Q: What does r²SCAN give for AuHf4S8 (space group F-43m)?
A: The states at Fermi level with spin-orbit coupling is 0.28 per eV per atom.

Q: What does r²SCAN give for cubic Mn3SnC (space group Pm-3m)?
A: The volume is 13.7 Å³ per atom.

Q: What does r²SCAN give for orthorhombic LaB2C (space group Pbam)?
A: The resistivity times mean free path along worst axis is 30.8 ×10⁻¹⁶ Ω m².

Q: What does r²SCAN give for MnFeCoSb (space group F-43m)?
A: The shear modulus is 96.8 GPa, the Young's modulus is 247 GPa, the Poisson ratio is 0.28, the density is 9.26 g/cm³, the hydrostatic bulk modulus is 184 GPa and the universal anisotropy index is 0.52.

Task: estimate the r²SCAN result for orthorhombic Y2CoGa (space group Amm2).
Answer: states at the Fermi level per eV per atom of its element (Y 4d) 0.84, states at the Fermi level per eV per atom of its element (Co 3d) 0.93, states at the Fermi level per eV per atom of its element (Ga 4s) 0.018 and states at the Fermi level per eV per atom of its element (Ga 4p) 0.78

Task: estimate the r2SCAN+rVV10 result for triclinic K4PuO4 (space group P-1).
Answer: theoretical least direct gap 0.19 eV

Q: What does r2SCAN+U give for orthorhombic CsAgNiF5 (space group Imma)?
A: The electron density of states mass is 0.72 m_e, the effective density of conduction states at 300 K is 1.5e+19 per cm³, the distance to the next conduction band of its spin is 0.29 eV, the distance to the conduction bottom of the other spin is 3.21 eV, the hole mass is 12 m_e and the hole density of states mass is 6.4 m_e.

Task: estimate the r²SCAN result for triclinic Ag4TeSe2 (space group P1).
Answer: gap slope with pressure -24.8 meV/GPa, theoretical gap slope with log volume 0.93 eV, theoretical least direct gap slope with log volume 0.91 eV and hydrostatic bulk modulus 37.3 GPa